Calculated properties

| compound | space group | functional | density of states at the Fermi level [per eV per atom] |
|---|---|---|---|
| La6AsP3S2 | C2/m | r2SCAN+rVV10 | 0.31 |
| Y2PdSi3 | Fmmm | r²SCAN | 0.45 |
| CaPtIn6 | P4/mmm | r²SCAN | 0.31 |
| KAgCmTe3 | Cmcm | r2SCAN+rVV10 | 0.57 |
| SnBi | P4/nmm | r2SCAN+rVV10 | 0.37 |
| BaCuMnSe3 | Cmcm | r²SCAN | 0.49 |
| Sr5Ag3 | I4/mcm | r²SCAN | 0.59 |
| V4Ru5Ga | P4/mmm | r²SCAN | 0.81 |
| CaAg2Ga4 | C2/m | r²SCAN | 0.35 |
| Y6BiP3S2 | C2/m | r²SCAN | 0.29 |
| BaPdAg | C2/m | r²SCAN | 0.43 |
| ScTa2S6 | C2/m | r2SCAN+rVV10 | 0.36 |